Simulation summary

Crystal	System	Method	Remark	Result
a shorted capacitor of polar (Pca21) Hf0.5Zr0.5O2 (001) between N-ended TiN(111) electrodes	8 cation planes thick, ordered alloy, rock-salt TiN strained to fit the film, abrupt single-domain model, polarization counted from cubic fluorite, with 1/2 O added and 1/2 H added for each outermost cation at its top interface, polarized away from the top interface, planes counted from the interface that the polarization points away from	r2SCAN+rVV10	not checked against measurements; an electrode reconstructed	DOS at the Fermi level in cation layer 7 0.00027 per eV per cation; DOS at the Fermi level in cation layer 8 0.0025 per eV per cation
Pt(001)/P4mm-BaTiO3(001)/Pt(001) junction in short circuit	25 cation monolayers, BaO terminal planes, fcc Pt electrodes at the film's in-plane lattice, atomically sharp monodomain model, planes counted starting at the interface from which P points away	r2SCAN+rVV10	not checked against measurements	DOS at the Fermi level in cation layer 7 8.3e-07 per eV per cation; DOS at the Fermi level in cation layer 8 8.9e-06 per eV per cation; DOS at the Fermi level in cation layer 9 5.7e-08 per eV per cation; DOS at the Fermi level in cation layer 10 6.2e-07 per eV per cation; DOS at the Fermi level in cation layer 11 4e-09 per eV per cation; DOS at the Fermi level in cation layer 12 4.8e-08 per eV per cation
a shorted capacitor of wurtzite GaN (0001) between VO2-ended SrVO3(001) electrodes	8 cation planes thick, cubic perovskite SrVO3 strained to fit the film, abrupt single-domain model, planes counted from the interface that the polarization points away from	r2SCAN+rVV10	not checked against measurements; an electrode reconstructed	DOS at the Fermi level in cation layer 7 0.0052 per eV per cation; DOS at the Fermi level in cation layer 8 0.034 per eV per cation
IrO2(101)/PbZr0.5Ti0.5O3(001)/IrO2(101) capacitor (P4mm film, O-terminated electrodes) under short-circuit conditions	11 cation planes thick, ending in PbO, ordered alloy, rutile IrO2 strained to fit the film, single domain, planes counted from the interface that the polarization points away from	r2SCAN+rVV10	not checked against measurements; the electrode is strained by up to 5.9%; an interface reacted	DOS at the Fermi level in cation layer 7 6.1e-05 per eV per cation; DOS at the Fermi level in cation layer 8 0.00044 per eV per cation; DOS at the Fermi level in cation layer 9 0.0024 per eV per cation; DOS at the Fermi level in cation layer 10 0.010 per eV per cation; DOS at the Fermi level in cation layer 11 0.12 per eV per cation
shorted metal-ferroelectric-metal structure of Pca2_1 HfO2(001) with Mo(110) as top and bottom electrodes	8 cation planes thick, bcc Mo strained to fit the film, abrupt single-domain model, polarization counted from cubic fluorite, with 1/2 O removed for each outermost cation at its top interface, polarized toward the top interface, planes counted from the interface that the polarization points away from	r2SCAN+rVV10	not checked against measurements	DOS at the Fermi level in cation layer 7 0.023 per eV per cation; DOS at the Fermi level in cation layer 8 0.30 per eV per cation
wurtzite-phase AlN (0001) layer between two grounded Ru (0001) contacts	8 cation planes thick, hcp Ru strained to fit the film, abrupt single-domain model, with 1 N added for each outermost cation at its top interface, polarized away from the top interface, planes counted from the interface that the polarization points away from	r2SCAN+rVV10	not checked against measurements	DOS at the Fermi level in cation layer 7 0.0048 per eV per cation; DOS at the Fermi level in cation layer 8 0.015 per eV per cation
wurtzite AlN(0001) capacitor with short-circuited W(110) electrodes	8 cation planes thick, bcc W strained to fit the film, abrupt single-domain model, polarized from bottom to top, with one N vacancy in the layer of cation plane 2 from the bottom, one per 42 Å², neutral cell, planes counted from the interface that the polarization points away from	r2SCAN+rVV10	not checked against measurements	DOS at the Fermi level in cation layer 7 0.0035 per eV per cation; DOS at the Fermi level in cation layer 8 0.019 per eV per cation
shorted metal-ferroelectric-metal structure of Pca2_1 HfO2(001) with W(110) as top and bottom electrodes	8 cation planes thick, bcc W strained to fit the film, abrupt single-domain model, polarization counted from cubic fluorite, with 1/2 N added for each outermost cation at its top interface, polarized toward the top interface, planes counted from the interface that the polarization points away from	r2SCAN+rVV10	not checked against measurements	DOS at the Fermi level in cation layer 7 0.0046 per eV per cation; DOS at the Fermi level in cation layer 8 0.10 per eV per cation
shorted metal-ferroelectric-metal structure of Pca2_1 Hf0.5Zr0.5O2(001) with Mo(110) as top and bottom electrodes	8 cation planes thick, ordered alloy, bcc Mo strained to fit the film, abrupt single-domain model, polarization counted from cubic fluorite, with Sr in place of all the outermost cations and 1 O removed for each outermost cation at its top interface, polarized toward the top interface, planes counted from the interface that the polarization points away from	r2SCAN+rVV10	not checked against measurements; the film became distorted at an interface	DOS at the Fermi level in cation layer 7 0.0046 per eV per cation; DOS at the Fermi level in cation layer 8 0.053 per eV per cation
Ni(001)/P4mm-PbZr0.5Ti0.5O3(001)/Ni(001) junction in short circuit	17 cation planes thick, ending in (Zr,Ti)O2, ordered alloy, fcc Ni strained to fit the film, abrupt single-domain model, planes counted from the interface that the polarization points away from	r2SCAN+rVV10	not checked against measurements	DOS at the Fermi level in cation layer 7 2.6e-06 per eV per cation; DOS at the Fermi level in cation layer 8 7.5e-07 per eV per cation; DOS at the Fermi level in cation layer 9 1.6e-06 per eV per cation; DOS at the Fermi level in cation layer 10 4.8e-06 per eV per cation; DOS at the Fermi level in cation layer 11 3.8e-05 per eV per cation; DOS at the Fermi level in cation layer 12 0.00013 per eV per cation
shorted FeCAP made of (001)-oriented Pca21 Hf0.5Zr0.5O2 and (100)-oriented, oxygen-terminated RuO2 electrodes	8 cation planes thick, ordered alloy, rutile RuO2 strained to fit the film, abrupt single-domain model, polarization counted from cubic fluorite, with 1 O removed for each outermost cation at its top interface, polarized away from the top interface, planes counted from the interface that the polarization points away from	r2SCAN+rVV10	not checked against measurements; an electrode reconstructed	DOS at the Fermi level in cation layer 7 0.0022 per eV per cation; DOS at the Fermi level in cation layer 8 0.043 per eV per cation